{"formula": "HfCp(NMe2)3 adsorbed on bare wurtzite ZnO(10-10)", "case": "associative (non-dissociative) adsorption at 0.54 nm⁻²", "xc": "r2SCAN+rVV10", "remark": "partly dissociated, with a bond stretched by over 18%", "shortest bond length between an Hf atom of the adsorbate and an O atom of the surface [angstrom]": 2.12, "shortest bond length between an N atom of the adsorbate and an Zn atom of the surface [angstrom]": 1.98, "maximum change in Hf–N bond length upon adsorption [angstrom]": 0.393, "maximum change in Hf–C bond length upon adsorption [angstrom]": -0.068, "maximum change in C–N bond length upon adsorption [angstrom]": 0.033}
{"formula": "Hf(NEtMe)4 adsorbed on GaN(0001), with OH on three in four of the top Ga atoms and H2O on the rest", "case": "associative (non-dissociative) adsorption at 0.95 nm⁻²", "xc": "r2SCAN+rVV10", "remark": "the slab has an unscreened polarization field; the surface is metastable, as it has a lower form", "shortest bond length between an Hf atom of the adsorbate and an O atom of the surface [angstrom]": 2.44, "shortest donor-H-to-acceptor distance in O-H···N hydrogen bonds from the surface [angstrom]": 1.85, "maximum change in Hf–N bond length upon adsorption [angstrom]": 0.090, "maximum change in C–N bond length upon adsorption [angstrom]": 0.020, "maximum change in C–H bond length upon adsorption [angstrom]": -0.010}